N-type conduction in Nb$_{3}$SnS$_{6}$ in P6$_{3}$/mcm was studied in HSE06+SOC, where its thermopower at 600 K for a doping level of 1e+18 cm⁻³ equals 21 μV K⁻¹, its thermopower at 600 K for a doping level of 1e+19 cm⁻³ equals 21 μV K⁻¹, its thermopower at 600 K for a doping level of 1e+20 cm⁻³ equals 21 μV K⁻¹ and its thermopower at 600 K for a doping level of 1e+21 cm⁻³ equals 28 μV K⁻¹. Holes in SnAlAgTe$_{4}$ in I$\bar{4}$ was studied in HSE06+SOC, where its peak τ-scaled power factor σS²/τ at 300 K equals 6.6 ×10¹⁰ W/(m K² s), its peak τ-scaled power factor σS²/τ at 600 K equals 21 ×10¹⁰ W/(m K² s) and its peak τ-scaled power factor σS²/τ at 900 K equals 34 ×10¹⁰ W/(m K² s). Electrons in Cu2Al2Se3S in C2 was studied in r2SCAN+SOC, where its peak τ-scaled power factor σS²/τ at 300 K under the constraint abs(S) ≥ 100 μV K⁻¹ equals 1.7 ×10¹⁰ W/(m K² s) and its peak τ-scaled power factor σS²/τ at 600 K under the constraint abs(S) ≥ 100 μV K⁻¹ equals 4.7 ×10¹⁰ W/(m K² s). N-type conduction in La$_{4}$Ba$_{3}$O$_{9}$ in R3 was studied in r2SCAN+SOC, where its thermopower at 600 K for a doping level of 1e+18 cm⁻³ equals -532 μV K⁻¹, its thermopower at 600 K for a doping level of 1e+19 cm⁻³ equals -336 μV K⁻¹, its thermopower at 600 K for a doping level of 1e+20 cm⁻³ equals -153 μV K⁻¹ and its thermopower at 600 K for a doping level of 1e+21 cm⁻³ equals -12 μV K⁻¹. Holes in SrAl2O4 in C2 was studied in r2SCAN+SOC (remark: The holes are so heavy that they may hop rather than move in bands, which the calculation assumes), where its peak τ-scaled power factor σS²/τ at 300 K equals 9.5 ×10¹⁰ W/(m K² s), its peak τ-scaled power factor σS²/τ at 600 K equals 10 ×10¹⁰ W/(m K² s) and its peak τ-scaled power factor σS²/τ at 900 K equals 10 ×10¹⁰ W/(m K² s). MnK$_{6}$Te$_{4}$ in P6$_{3}$mc was studied in r2SCAN+rVV10 and HSE06 (remark: signs depend on the cell's orientation), where its d$_{15}$ equals 2.7 pC/N, its d$_{31}$ equals 15.5 pC/N and its d$_{33}$ equals -46.5 pC/N. Within r2SCAN+SOC, holes in AlAgSiSe$_{4}$ in I$\bar{4}$ is found to have a thermopower at 900 K for a doping level of 1e+18 cm⁻³ of 767 μV K⁻¹, a thermopower at 900 K for a doping level of 1e+19 cm⁻³ of 569 μV K⁻¹, a thermopower at 900 K for a doping level of 1e+20 cm⁻³ of 372 μV K⁻¹ and a thermopower at 900 K for a doping level of 1e+21 cm⁻³ of 179 μV K⁻¹. Tb$_{2}$O$_{2}$S in P$\bar{3}$m1 was studied in r²SCAN, where its averaged Tb self-IFC equals 223 N/m, its averaged O self-IFC equals 173 N/m and its averaged S self-IFC equals 118 N/m. IrAlScO$_{6}$ in P$\bar{3}$1c (temp. 600 K) was studied in r²SCAN, where its κ$_{ph}$ ∥ a equals 5.6 W/m-K, its κ$_{lat}$ (b axis) equals 5.6 W/m-K and its lattice part of the thermal conductivity along c equals 4.0 W/m-K. Within r2SCAN and r2SCAN+rVV10, In$_{2}$S$_{3}$ in I4$_{1}$md (remark: signs depend on the cell's orientation) is found to have a Pockels coefficient r$_{33}$ of -2.54 pm/V, a Pockels coefficient r$_{51}$ of -0.73 pm/V and a Pockels coefficient r$_{13}$ of 0.32 pm/V. V$_{3}$Sr$_{5}$O$_{12}$Cl in P6$_{3}$/m was studied in r²SCAN, where its pressure shift rate of the highest-frequency vibrational mode equals 2.1 cm-1/GPa, its Grüneisen constant of the highest-frequency vibration equals 0.13, its minimum Grüneisen coefficient of vibrational modes with wavenumbers of at least 50 cm-1 equals 0.05 and its B equals 57 GPa. HgH$_{2}$F$_{14}$As$_{2}$ in P$\bar{1}$ was studied in r2SCAN+rVV10, where its isochoric specific heat capacity (298 K) equals 0.568 kJ/(kg K).